La₄GeBiN (space group Cmcm, orthorhombic) | r2SCAN+rVV10 | 5d-projected electron count per La site in the occupied bands: 1.9 | occupied La 5d band center relative to the Fermi level: -2.17 eV | 4f-projected electron count per La site in the occupied bands: 0.2 | occupied La 4f band center relative to the Fermi level: -2.03 eV | 4s-projected electron count per Ge site in the occupied bands: 1.4 | occupied Ge 4s band center relative to the Fermi level: -7.77 eV
Cr₂NbSi₆ (space group C222, orthorhombic) | r2SCAN | N_4d(E_F) of Nb in states/(eV·Nb atom): 0.21 | N_3d(E_F) of Cr in states/(eV·Cr atom): 0.42 | N_3p(E_F) of Si in states/(eV·Si atom): 0.023
Na2Ca2ReO6 (space group C2/m) | r2SCAN | E_above_hull: 82 meV atom⁻¹ | cohesive energy: 5.14 eV/atom | density ρ: 4.39 g cm⁻³ | ΔE_f with SOC: -2.332 eV/atom
Sr₂BaF₆ (space group I4/mmm, tetragonal) | r2SCAN | average net Bader charge per Ba atom: 1.70 e | average net Bader charge per Sr atom: 1.73 e | average net Bader charge per F atom: -0.86 e
Ga₂Zn₂Ni₃ (space group R3̄m, rhombohedral) | r2SCAN (remark: metallic, and in good metals electrons carry most of the heat) | K/G: 2.15 | v_l: 5.31 km s⁻¹ | transverse elastic wave velocity v_t: 2.84 km s⁻¹ | average sound speed v_avg: 3.17 km s⁻¹ | Θ_D: 404 K | κ_ph,min: 1.1 W/(m K)
RbAs₂S₄ (space group P1̄, triclinic) | HSE06 | calculated min. direct gap: 2.76 eV | calculated SOC-corrected band gap: 2.47 eV
Fe₄HfB₂ (space group P4₂/mnm, tetragonal) | r2SCAN | reflectivity (450 nm): 51 % | reflectivity (550 nm): 55 % | reflectivity (633 nm): 58 % | reflectivity (650 nm): 59 %
SrCr2F6 (space group C2/m) | r2SCAN+U | C11: 75.4 GPa | C12: 42.4 GPa | C13: 47.5 GPa | C22: 110 GPa | C23: 46.7 GPa | C33: 57.9 GPa
CuBa₂Cl₆ (space group P2₁/c, monoclinic) | r2SCAN+U+rVV10 | main component V_zz of the EFG tensor at Ba: 4.39 ×10²¹ V/m² | asymmetry parameter of the electric field gradient at Ba: 0.52 | Ba NQCC (absolute value): 25.0 MHz | max. NQR freq. (Ba): 13.1 MHz | main component V_zz of the EFG tensor at Cu: -15.4 ×10²¹ V/m² | asymmetry parameter of the electric field gradient at Cu: 0.12
AcSnRuO6 (space group P-31c) | r2SCAN | average spin moment m_s per Ru site including the moments it induces: 3 μB
Ra₂TeF₂ (space group I4/mmm, tetragonal) | r2SCAN shifted to the HSE06 gap with spin–orbit coupling | ordinary index n_o at 589 nm (E ⊥ c): 2.19 | refractive index along the c axis at 589 nm: 2.09
Rb2KCo2F7 (space group Imm2) | r2SCAN+U shifted to the HSE06 gap | direct absorption edge (α = 1 μm⁻¹): 6.13 eV | calculated E_onset − E_g: 1.01 eV | direct absorption edge (α = 10 μm⁻¹): 7.22 eV | direct optical absorption coefficient α at λ = 589 nm: 0.00 per μm | limiting efficiency of a 0.5-micrometre-thick solar cell based on the direct absorption spectrum: 0.0 %